- MgZn7Se8 [F-43m], interstitial As, an ordered alloy: DD-RSH-CAM (remark: a lower state may be missing; a further charge may be stable; this method missed its lab check) lower end of the stable charge-state range -1 e
- ordered In0.75Al0.25As [P-43m, no. 215], Pd_In defect, an ordered alloy: HSE lower end of the stable charge-state range -1 e
- rhombohedral MoS2, Ni_Mo defect: DD-RSH-CAM (remark: this method missed its lab check) lower end of the stable charge-state range -2 e
- 1T-HfS2 [P-3m1, no. 164], Ru_i defect: HSE (remark: a lower state may be missing; a charge may not be stable; a further charge may be stable; this method missed its lab check) lower end of the stable charge-state range -1 e
- HfSiO4 [I41/amd], Mn on Si's site: r2SCAN with HSE06 band edges (remark: this method missed its lab check) lower end of the stable charge-state range -2 e
- Al4Sb3As [P-43m], Nb on Al's site, an ordered alloy: DD-RSH-CAM (remark: a charge may not be stable) lower end of the stable charge-state range -1 e
- ordered Hf0.5Zr0.5O2 [P-1, no. 2], Pt_Hf defect, an ordered alloy: r2SCAN with HSE06 band edges lower end of the stable charge-state range -4 e
- zinc-blende ZnS, Ti_i defect: HSE (remark: a lower state may be missing; a further charge may be stable; this method missed its lab check) lower end of the stable charge-state range 0.00 e
- rhombohedral YOF [R-3m, no. 166], Cd_Y defect: r2SCAN with HSE06 band edges (remark: a charge may not be stable; the carriers may be the host's own; a further charge may be stable; this method missed its lab check) lower end of the stable charge-state range -4 e
- ordered Ga0.125Al0.875N [Cm, no. 8], Mg_i defect, an ordered alloy: HSE (remark: a lower state may be missing; a charge may not be stable; the carriers may be the host's own; a further charge may be stable; this method missed its lab check) lower end of the stable charge-state range 0.00 e
- Si2CN4 [Aea2, no. 41], Ru_Si defect: HSE (remark: the carriers may be the host's own; a charge may not be stable; a further charge may be stable) lower end of the stable charge-state range -3 e